[TASK] interstitial oxygen near the interface between amorphous ZrO2 and the underlying amorphous Al2O3, 0.9 Å into the amorphous Al2O3 from interface 1, bonded to 2 Al + 1 Zr at charge +2, bonded to 3 Al at charge -2 (remark: one site in one model; a metastable level in HSE06; the defect moves or rebonds away from this site; its depth differs with its charge; the same calculation in HSE06 missed its lab check): Et − Ev (0/-1), a-ZrO2 = 1.96 eV